Calculated properties

Crystal & Symmetry & Theory & Largest atom-resolved magnetic moment [Bohr magnetons] & Magnetisation μ$_{0M}$ [T] & E(lowest non-FM order) − E(FM) [meV per magnetic atom] \\
\hline
Ba3MgRe2O9 & P-3m1 & DFT-r2SCAN & 0.71 & 0.00 & -85 \\